DFT results

LaPd6Ga4 in P-6m2 was studied in r2SCAN, where its La 5d PDOS at EF (states/eV/La atom) equals 0.82, its La 4f PDOS at EF (states/eV/La atom) equals 0.082, its Pd 4d PDOS at EF (states/eV/Pd atom) equals 0.26, its Ga 4s PDOS at EF (states/eV/Ga atom) equals 0.071 and its Ga 4p PDOS at EF (states/eV/Ga atom) equals 0.45. monoclinic Y2IrGa6 in C2/m was studied in r2SCAN, where its average partial charge on yttrium by Bader partitioning equals 1.62 e, its average partial charge on iridium by Bader partitioning equals -1.45 e and its average partial charge on gallium by Bader partitioning equals -0.30 e. Within r2SCAN with spin–orbit coupling, triclinic SrSc2(SeO3)4 in P-1 is found to have a spin-orbit-induced spin splitting in the valence band of 0.00 meV, a spin-splitting parameter α of the valence band of 0.00 eV Å, a conduction band spin-splitting energy of 0.00 meV and a conduction-band spin-splitting coefficient α of 0.00 eV Å. Within r2SCAN, trigonal Ce3Al4Si6 in P-3m1 is found to have an average partial charge on cerium by Bader partitioning of 1.39 e, an average partial charge on aluminum by Bader partitioning of 1.81 e and an average partial charge on silicon by Bader partitioning of -1.90 e. Within r2SCAN, monoclinic Mn2Te3 in P2_1/m is found to have a Fermi-level density of states g(EF) in the presence of SOC of 0.44 per eV per atom. cisplatin (Pt(NH3)2Cl2) was studied in r2SCAN+rVV10, where its shortest N–H bond length equals 1.02 Å, its shortest Pt–N bond length equals 2.04 Å and its shortest Pt–Cl bond length equals 2.32 Å. Within HSE06, trigonal BaBe2(AsO4)2 in P-3m1 is found to have a calculated energy band gap of 6.0 eV. Within r2SCAN, rhombohedral Sr3RhAmO6 in R-3c is found to have an energy above the ground-state hull of 30 meV atom⁻¹, an energy of cohesion of 5.38 eV atom⁻¹, a crystal density of 7.31 g/cc and a ΔHf (incl. SOC) of -2.650 eV atom⁻¹. Within r2SCAN, tetragonal CaAu4Al4 in P4_2/nmc is found to have a Vzz(Ca) of -2.28 ×10²¹ V/m², an asymmetry parameter of the electric field gradient at Ca of 0.00, a magnitude of CQ(Ca) of 2.25 MHz, a highest-frequency Ca NQR line of 0.483 MHz, a Vzz(Al) of 0.92 ×10²¹ V/m² and an asymmetry parameter of the electric field gradient at Al of 0.47. rhombohedral SrAu2Ga in R-3m was studied in r2SCAN, where its real dielectric function ε1(633 nm) equals -7.6 and its Im(ε) at 633 nm equals 7.5. rhombohedral K6AmO6 in R-3 was studied in r2SCAN, where its mean atomic volume equals 19 Å^3/atom. monoclinic PdPtZn4 in C2/m was studied in r2SCAN, where its Fermi-level density of states g(EF) in the presence of SOC equals 0.27 per eV per atom.